When an N atom (in a molecule with no bond to the surface; bonded to 2 C and Si; one of 2 alike) of intact adsorbed SiMe2(NMe2)2 on non-crystalline Si3N4 functionalized with NH2 at 4.3 groups/nm² and NH at 4.3 groups/nm² (adsorbed at an areal density of 0.86/nm²) is calculated with r2SCAN on r2SCAN+rVV10 geometries (remark: one small patch, and a learned potential made the glass; the surface is metastable, as it has a lower form), the initial-state Bader charge of N (no core hole) is -1.56 e, the Bader charge on N in the core-hole state, including the charge of the hole is -1.34 e and the change in adsorbate Bader electron population from the ground state to the core-hole state (overestimates electron transfer) is 0.05.